Calculated properties

Q: What does r2SCAN give for Pb$_{2}$ZrTiO$_{6}$ (Cm) (remark: signs depend on the cell's orientation)?
A: The piezoelectric stress constant (e$_{31}$) is 3.86 C m⁻², the piezoelectric stress constant (e$_{32}$) is -1.32 C m⁻², the piezoelectric stress constant (e$_{33}$) is -6.59 C m⁻² and the piezoelectric stress constant (e$_{35}$) is 3.76 C m⁻².

Q: What does r2SCAN+rVV10 and r2SCAN give for ordered Ga$_{0.8}$Al$_{0.2}$Sb (R3m) (remark: signs depend on the cell's orientation)?
A: The piezoelectric stress constant (e$_{15}$) is 0.11 C m⁻², the piezoelectric stress constant (e$_{22}$) is 0.16 C m⁻², the piezoelectric stress constant (e$_{31}$) is 0.10 C m⁻² and the piezoelectric stress constant (e$_{33}$) is -0.21 C m⁻².

Q: What does r2SCAN give for RbZn2(BO3)Br2 (R32) (remark: signs depend on the cell's orientation)?
A: The piezoelectric stress constant (e$_{11}$) is 0.12 C m⁻² and the piezoelectric stress constant (e$_{14}$) is -0.01 C m⁻².

Q: What does r2SCAN give for AgBO$_{2}$ (Cc) (remark: signs depend on the cell's orientation)?
A: The piezoelectric stress constant (e$_{31}$) is 0.01 C m⁻², the piezoelectric stress constant (e$_{32}$) is -0.02 C m⁻², the piezoelectric stress constant (e$_{33}$) is -0.30 C m⁻² and the piezoelectric stress constant (e$_{35}$) is -0.16 C m⁻².

Q: What does r2SCAN+U and PBEsol+U give for V$_{4}$SiSe$_{4}$S$_{4}$ (F$\bar{4}$3m) (remark: signs depend on the cell's orientation)?
A: The piezoelectric stress constant (e$_{14}$) is 0.10 C m⁻², the piezoelectric stress constant (e$_{16}$) is 0.04 C m⁻², the piezoelectric stress constant (e$_{21}$) is 0.10 C m⁻², the piezoelectric stress constant (e$_{22}$) is 0.01 C m⁻², the piezoelectric stress constant (e$_{23}$) is -0.05 C m⁻² and the piezoelectric stress constant (e$_{25}$) is 0.12 C m⁻².

Task: estimate the r2SCAN result for CaY$_{2}$SnO$_{6}$ (R3) (remark: signs depend on the cell's orientation).
Answer: piezoelectric stress constant (e$_{11}$) -0.13 C m⁻², piezoelectric stress constant (e$_{14}$) 0.02 C m⁻², piezoelectric stress constant (e$_{15}$) -0.06 C m⁻², piezoelectric stress constant (e$_{22}$) 0.04 C m⁻², piezoelectric stress constant (e$_{31}$) -0.43 C m⁻² and piezoelectric stress constant (e$_{33}$) -0.78 C m⁻²

Task: estimate the r2SCAN result for Bi$_{3}$(TeO$_{6}$)(BO$_{3}$) (P6$_{3}$) (remark: signs depend on the cell's orientation).
Answer: piezoelectric stress constant (e$_{14}$) 0.01 C m⁻², piezoelectric stress constant (e$_{15}$) 0.26 C m⁻², piezoelectric stress constant (e$_{31}$) 0.95 C m⁻² and piezoelectric stress constant (e$_{33}$) 1.49 C m⁻²

Task: estimate the r2SCAN result for hilgardite-1A (Ca$_{2}$B$_{5}$O$_{9}$Cl·H$_{2}$O) (P1) (remark: signs depend on the cell's orientation).
Answer: piezoelectric stress constant (e$_{11}$) -0.22 C m⁻², piezoelectric stress constant (e$_{12}$) 0.00 C m⁻², piezoelectric stress constant (e$_{13}$) 0.07 C m⁻², piezoelectric stress constant (e$_{14}$) 0.04 C m⁻², piezoelectric stress constant (e$_{15}$) -0.07 C m⁻² and piezoelectric stress constant (e$_{16}$) -0.21 C m⁻²